Computed values

With HSE06+D3, we obtain for a two-dimensional structure of Sb2SSe2 [R3m, No. 160] (2-layer) a mean nearest-neighbor separation of 2.763 Å, a height difference Δz between the highest and lowest atoms of 16.38 Å and a mean interlayer distance of 9.666 Å. Calculations on Sc4SbTe3S [Cm, No. 8] with r2SCAN yield a formation energy per atom of -1.51 eV per atom. With PBEsol, we obtain for HfMoSi [P-62m] a bulk modulus B_0 of 196 GPa. Calculations on Ti4AgZn [P4/mmm] with PBEsol yield a bulk modulus B_0 of 124 GPa. Calculations on vanadium at the Ta position in MoWTaP3 [R3, No. 146] (1 of 4 replaced) with r2SCAN+SOC yield a DOS within ~0.4 eV of E_F of 0.445 states/eV per atom. With r2SCAN+SOC, we obtain for the (010) surface of Sr2CdSb2 [Cmc21] (8.8 Å film) (remark: doubtful: it includes the strain energy of another functional's geometry) a specific surface energy of 0.60 J/m². Calculations on rock-salt InAs(110) [Fm-3m, No. 225] (film 12.0 angstroms in thickness) with r2SCAN yield a specific surface energy of 0.59 J/m². As measured, InAs (F-43m) has a surface energy of 0.43 J/m² (single crystal, (110) face, indentation). With mTASK, we obtain for a Te_P center (site 2 of 2) in ordered K0.5Na0.5MgP [P4mm, No. 99] (1 of 8 replaced) (remark: doubtful: the cells may be in different spin or electronic states, so their differences needn't come from the stated change) a theoretical width of the largest electronic gap close to E_F of 2.761 eV. With PBEsol, we obtain for a Cu_Ge center in AlPd7Ge2 [I4/mmm, No. 139] (1 of 6 replaced) a substitution energy E_sub of 1.74 eV. Calculations on 2H-NiBaO3(11-20) (film 8.4 angstroms in thickness) with optB88-vdW yield a theoretical electronic band gap of 0.64 eV. With r2SCAN+D3(BJ), we obtain for the (101) surface of LaAgF4 [P4/mmm] (9.9 Å film) a conduction band minimum below the vacuum level of 2.84 eV. Calculations on Mn2PbCl6(10-11) [P-31m, No. 162] (film 12.4 angstroms in thickness) with SOGGA yield an ionization potential of 5.95 eV.